At the MEAM (force field) level, MnFeCo3Ni3 (Cccm, No. 66) (-2% biaxial strain in the (001) plane) shows a strain energy of 7.352 meV/atom and an average in-plane normal stress (+ tensile, − compressive) of -5.376 GPa.

At the PET-OMat-S (machine-learned potential) level, SrFeBi2O6 (R3, No. 146) (+2% uniaxial strain along [0001]) shows a strain energy of 1.673 meV/atom and a uniaxial stress σ (positive in tension) of 1.668 GPa.

At the PET-OMat-S (machine-learned potential) level, Ta5W2 (C2/m, No. 12) (-0.5% biaxial strain in the (001) plane) shows a strain energy of 0.716 meV/atom and an average in-plane normal stress (+ tensile, − compressive) of -1.310 GPa.

At the DFT-PBEsol level, Sn8S4SeTe3 (C2/m, No. 12) (-2% uniaxial strain along [001]) shows a strain energy of 1.841 meV/atom and a uniaxial stress σ (positive in tension) of -1.084 GPa.

According to MACE-MPA-0 (machine-learned potential), Ba3Ga4Ge2 (C2/m) (+0.75% biaxial strain in the (001) plane) has a strain energy of 0.790 meV/atom and an average in-plane normal stress (+ tensile, − compressive) of 0.587 GPa.

At the SevenNet-l3i5 (machine-learned potential) level, Nb3Au (Pm-3n, No. 223) (-3.6% biaxial strain in the (001) plane) shows a strain energy of 44.34 meV/atom and an average in-plane normal stress (+ tensile, − compressive) of -11.44 GPa.

At the DFT-PBEsol level, Ag2CdGeSe3Te (Cm, No. 8) (+0.5% uniaxial strain along [100]) shows a strain energy of 0.073 meV/atom and a uniaxial stress σ (positive in tension) of 0.222 GPa.

According to PET-OMAD-S (machine-learned potential), Y5N (R-3m, No. 166) (-2.25% uniaxial strain along [1-100], other dimensions held) has a strain energy of 4.407 meV/atom and a uniaxial stress σ (positive in tension) of -2.495 GPa.